r2SCAN gives WIr8Hg (space group I4/mmm) a volume of 15.0 Å³/atom.